formula & theory & result \\
\hline
C2/c Y2MoO6(100)/R-3c LaAlO3(01-12) stack & r²SCAN+rVV10 & shortest nearest-neighbour distance across the interface 2.25 Å; interfacial dipole energy 1.66 eV \\
Sb on In2AsP(001) & DFT (r2SCAN) & interface energy 0.45 J/m2 \\
film of Gd3Si5 on Ga2AsSb(110) & DFT (r2SCAN) & interface energy -0.13 J/m2 \\
Pd(111)/Al2O3(100) (β-gallia type) interface & r²SCAN+rVV10 & interfacial separation 2.49 Å \\